First-principles data

At the r2SCAN meta-GGA level, chlorine incorporated on the silicon sublattice at the [1-10]-axis (112) symmetric tilt grain boundary of C11b-phase MoSi2 (1.22 solutes per nm² of boundary) (remark: not checked against measurements) shows a segregation energy from the same sort of site in bulk MoSi2 (negative if bound) (most stable site) of -1.31 eV.